First-principles data

formula & symmetry & case & functional & remark & substitution energy E$_{sub}$ [eV] \\
\hline
Au1 Ba2 Ge3 In4 & C222 & substitutional Ga on the Ge site (GaGe) (4-fold site), site fraction 1/9 & DFT (r2SCAN) & - & -0.25 \\
Ga5 In1 S6 & P3m1 & substitutional Al on the In site (AlIn), site fraction 1/4 & HSE06+D3(BJ) & doubtful: it includes the strain energy of another functional's geometry & -1.07 \\
A-type Y$_{2}$O$_{3}$ & P$\bar{3}$m1 & substitutional Na on the Y site (NaY), site fraction 1/18 & DFT-LDA & doubtful: it includes the strain energy of another functional's geometry & 9.01 \\
Ru2Pt3 & R-3m & Au substituting for Pt (next to 12 Pt), 1 in 21 & DFT (r2SCAN) & - & 0.34 \\
Ge1 Ir1 Ta1 & F$\bar{4}$3m & substitutional Co on the Ir site (CoIr), site fraction 1/8 & optB88-vdW & doubtful: it includes the strain energy of another functional's geometry & 0.50 \\
Ag1 Ga1 Zn1 & I4mm & substitutional Cd on the Zn site (CdZn), site fraction 1/9 & PET-MAD-S 1.6 (machine-learned potential) & - & 0.18 \\
B1 W2 & I4/mcm & substitutional Ga on the B site (GaB), site fraction 1/8 & r²SCAN+SOC & - & 2.35 \\
Cd3 Hg2 Te5 & Cm & substitutional S on the Te site (STe) (next to 4 Cd), site fraction 1/15 & DFT (r2SCAN) & - & -0.31 \\